When a surface Co atom (bonded to H and 9 Co, and to Ge of the adsorbate; 0.1 Å above the adsorbate-free surface's top heavy atom; one of 3 alike) beside reacted GeH4 (split into GeH (on Co) and 3 × H (on Co)) on pristine Co(0001) (coverage 1.19 per nm²) is calculated with RPBE ΔSCF on r2SCAN+rVV10 geometries (remark: its lab check passed, but had no case like this; its calibration, in a metal, may not carry over; other products may be lower; about the mean of a spin-split line), the Co 2p3/2 core-level binding energy relative to EF (calibrated against one experimental peak) is 778.19 eV.
When a surface Co atom (bonded to 7 Si, and to Zn of the adsorbate; 0.6 Å below the adsorbate-free surface's top heavy atom; one of 2 alike) beside reacted ZnEt2 (split into C2H5Zn (on Co and Si) and C2H5 (on Si)) on pristine CoSi2(111) terminated by a complete Si–Co–Si triple layer (coverage 0.91 per nm²) is calculated with RPBE ΔSCF on r2SCAN+rVV10 geometries (remark: its lab check passed, but had no case like this; its calibration, in a metal, may not carry over; other products may be lower), the Co 2p3/2 core-level binding energy relative to EF (calibrated against one experimental peak) is 778.32 eV.